According to B3LYP, Ag2SrGeS2Se2 in P1 ((010)-plane biaxial strain: -1%) has a calculated smallest direct gap of 1.535 eV.
According to DFT-PBEsol, K2TlPO4 in Imm2 has a calculated smallest direct gap of 3.734 eV.
At the DD-RSH-CAM level, C52H32N6 in P-1 (under 1 GPa pressure) shows a calculated smallest direct gap of 3.620 eV.
At the PBE0 level, Ca4N2ClI in R-3m shows a calculated smallest direct gap of 4.214 eV.
According to DFT (r2SCAN), C10HgMn2O10 in P-1 (at 3 GPa) has a calculated smallest direct gap of 3.220 eV.
According to hybrid DFT (HSE06), TaSr2NO3 in Immm (under 6 GPa pressure) has a calculated smallest direct gap of 1.724 eV and a hole mass (harmonic mean over directions) of 0.365 m_e.
According to DFT (r2SCAN), SnTiPb2O6 in Fm-3m has a calculated smallest direct gap of 3.101 eV.
According to r2SCAN0, Sb3Cl14Br in I4/m (using the P3Cl14Br cell parameters) has a calculated smallest direct gap of 2.422 eV.
According to DSH, selenium monosulfide in P1 (ε_biax = +3% in the (001) plane, all other strains zero) has a calculated smallest direct gap of 3.676 eV.
At the DFT (LDA) level, GaIn2BN4 in I-42m shows a calculated smallest direct gap of 0.688 eV.
According to PBEsol+D3, bismuth(III) telluride in Fdd2 ((100)-plane biaxial strain: +1%) has a calculated smallest direct gap of 0.467 eV. In experiments on unstrained Bi2Te3 (R-3m), the smallest direct gap is 0.18 eV.
At the HSE06+D3 level, Au2CaGeS2Se2 in C2 ((100)-plane biaxial strain: -1.2%) shows a calculated smallest direct gap of 2.303 eV, a hole mass (harmonic mean over directions) of 0.559 m_e, an energy relative to the unstrained cell of 1.221 meV/atom and a mean in-plane stress, positive in tension of -0.610 GPa.